At the PET-OMat-S (machine-learned potential) level, monoclinic Ba<sub>2</sub>GeTe<sub>5</sub> (No. 8) shows a ΔH<sub>f</sub> of -0.88 eV/atom. At the BEEF-vdW level, rhombohedral ordered Mg<sub>0.4</sub>Cd<sub>0.2</sub>Zn<sub>0.4</sub>O (No. 166) (under uniaxial strain of -0.75% in the [1-100] direction) shows a strain energy per atom of 0.393 meV per atom and a uniaxial normal stress (compression negative) of -1.414 GPa. According to SevenNet-0 (machine-learned potential), Hf6PtAl2 (P-62m) (-1% biaxial strain in the (11-20) plane) has a lowest Γ-point phonon frequency excluding acoustic modes (imaginary reported as negative) of 48.46 cm-1. At the HSE06 level, trigonal CrW<sub>2</sub>Si<sub>2</sub>C<sub>5</sub> (No. 156) shows a cell volume per atom of 11.5 Å^3/atom. According to HSEsol, monoclinic ordered AgGaSe<sub>0.5</sub>Te<sub>1.5</sub> (No. 5) has a direction-averaged hole mass m<sub>h</sub> (harmonic mean) of 0.209 m_e, a G<sub>VRH</sub> of 19.79 GPa, a Hill-averaged Young's modulus of 52.81 GPa, a maximum zone-centre phonon frequency ω<sub>max</sub> of the modelled cell of 231.9 cm-1, a Poisson's ratio ν<sub>H</sub> in the Hill approximation of 0.334 and a longitudinal acoustic velocity (polycrystalline average) of 3.636 km/s. According to PET-OMat-S (machine-learned potential), trigonal WPtCaO<sub>6</sub> (No. 149) has a G<sub>VRH</sub> of 43.07 GPa, a Hill-averaged Young's modulus of 112.6 GPa, an elastic stiffness coefficient c<sub>11</sub> of 193.8 GPa, an elastic stiffness coefficient c<sub>12</sub> of 90.36 GPa, an elastic stiffness coefficient c<sub>13</sub> of 66.17 GPa and an elastic stiffness coefficient c<sub>33</sub> of 102.2 GPa. According to PBEsol, IrNi (Pmmn) has a cell volume per atom of 12.4 Å^3/atom. At the r2SCAN level, orthorhombic ordered AlP<sub>0.5</sub>As<sub>0.25</sub>Sb<sub>0.25</sub> (No. 25) (remark: doubtful: it includes the strain energy of another functional's geometry) shows a ΔH<sub>f</sub> of -0.56 eV/atom. At the HSE06 level, rhombohedral Al<sub>2</sub>CuRu (No. 160) (constrained to the AgCuAl<sub>2</sub> lattice) shows a computed bandgap of 0.00 eV. According to PET-OMAD-S (machine-learned potential), cubic AuPtNb<sub>6</sub> (No. 200) has a G<sub>VRH</sub> of 67.06 GPa, a Hill-averaged Young's modulus of 179.8 GPa, a maximum zone-centre phonon frequency ω<sub>max</sub> of the modelled cell of 252.7 cm-1, a mixing energy relative to Nb<sub>3</sub>Pt and Nb<sub>3</sub>Au in the Pm-3n structure of 0.084 meV per atom, a Poisson's ratio ν<sub>H</sub> in the Hill approximation of 0.341 and a longitudinal acoustic velocity (polycrystalline average) of 4.911 km/s. According to rev-vdW-DF2, Fe3Co4Ge (P4/mmm) has a computed bandgap of 0.00 eV. At the r2SCAN level, tetragonal WSi (No. 129) (under uniaxial strain of +1% in the [100] direction) shows a lowest Γ-point phonon frequency excluding acoustic modes (imaginary reported as negative) of 171.9 cm-1.